{"formula": "zinc-blende ZnS", "sg": "F-43m", "case": "(110) surface, 7.6 Å film", "xc": "DFT-PBEsol", "average nearest-neighbor distance [angstrom]": 2.265, "film thickness measured between the outermost atomic centers [angstrom]": 6.006, "separation of the closest pair of atoms [angstrom]": 2.249}
{"formula": "Ti2MoAl", "sg": "Fm-3m", "case": "(110) surface, 6.7 Å film", "xc": "DFT-PBEsol", "average nearest-neighbor distance [angstrom]": 2.659, "film thickness measured between the outermost atomic centers [angstrom]": 4.452, "separation of the closest pair of atoms [angstrom]": 2.583}
{"formula": "orthorhombic PdSi", "case": "(100) surface, 8.3 Å slab", "xc": "DFT-PBEsol", "average nearest-neighbor distance [angstrom]": 2.401, "film thickness measured between the outermost atomic centers [angstrom]": 7.258, "separation of the closest pair of atoms [angstrom]": 2.360}
{"formula": "In3Al2P2As3", "sg": "R3m", "case": "(11-20) surface, 4.1 Å film", "xc": "DFT-r2SCAN", "average nearest-neighbor distance [angstrom]": 2.420, "film thickness measured between the outermost atomic centers [angstrom]": 2.896, "separation of the closest pair of atoms [angstrom]": 2.319}
{"formula": "Ni3Al4", "sg": "C2/m", "case": "(001) surface, 13.7 Å film", "xc": "DFT-PBE", "average nearest-neighbor distance [angstrom]": 2.405, "film thickness measured between the outermost atomic centers [angstrom]": 12.10, "separation of the closest pair of atoms [angstrom]": 2.355}
{"formula": "α-MnS", "sg": "Fm-3m", "case": "(001) surface, 20.4 Å slab", "xc": "DFT-PBE", "remark": "not the ground state", "average nearest-neighbor distance [angstrom]": 2.523, "film thickness measured between the outermost atomic centers [angstrom]": 18.04, "separation of the closest pair of atoms [angstrom]": 2.499}
{"formula": "BiTeCl", "sg": "P6_3mc", "case": "freestanding sheet, 1L", "xc": "PBE+D3(BJ)", "average nearest-neighbor distance [angstrom]": 2.968, "thickness d from the bottommost to the topmost atom [angstrom]": 3.425, "lattice constant a [angstrom]": 4.229}
{"formula": "SnGeSTe", "sg": "R3m", "case": "(11-20) surface, 8.3 Å slab", "xc": "DFT-PBEsol", "average nearest-neighbor distance [angstrom]": 2.576, "film thickness measured between the outermost atomic centers [angstrom]": 6.354, "separation of the closest pair of atoms [angstrom]": 2.443}
{"formula": "Au2Ag", "sg": "Immm", "case": "(010) surface, 4.1 Å slab", "xc": "DFT-PBEsol", "average nearest-neighbor distance [angstrom]": 2.812, "film thickness measured between the outermost atomic centers [angstrom]": 2.141, "separation of the closest pair of atoms [angstrom]": 2.795}
{"formula": "B20 CoGe", "sg": "P2_13", "case": "(001) surface, 7.0 Å slab", "xc": "DFT-PBE", "average nearest-neighbor distance [angstrom]": 2.360, "film thickness measured between the outermost atomic centers [angstrom]": 5.519, "separation of the closest pair of atoms [angstrom]": 2.326}
{"formula": "AlBN2", "sg": "P3m1", "case": "(11-20) surface, 4.3 Å slab", "xc": "DFT-PBEsol", "average nearest-neighbor distance [angstrom]": 1.575, "film thickness measured between the outermost atomic centers [angstrom]": 3.065, "separation of the closest pair of atoms [angstrom]": 1.430}
{"formula": "Sb2S3", "sg": "P-3m1", "case": "sheet, 1 layer", "xc": "PBE+D3(BJ)", "average nearest-neighbor distance [angstrom]": 2.706, "thickness d from the bottommost to the topmost atom [angstrom]": 6.514, "lattice constant a [angstrom]": 3.873}